{"compound": "subsurface interstitial H under the Al/Ru-terminated RuAl(110) surface", "system": "the most weakly bound atom of an adsorbed layer of 10.5 H atoms/nm² (8 per cell), with the others left on the surface, most stable site up to 2.15 Å deep", "method": "RPBE on rescaled rev-vdW-DF2 geometries", "remark": "the same calculation in rev-vdW-DF2 missed its lab check on pure metals", "energy relative to H on the surface [eV]": 0.95}
{"compound": "subsurface interstitial H under the Ni/Si-terminated NiSi(010) surface", "system": "axes b < a < c, the most weakly bound atom of an adsorbed layer of 10.4 H atoms/nm² (6 per cell), with the others left on the surface, most stable site up to 2.15 Å deep", "method": "r2SCAN+rVV10 on rescaled rev-vdW-DF2 geometries", "remark": "the same calculation in rev-vdW-DF2 missed its lab check on pure metals", "energy relative to H on the surface [eV]": 0.96}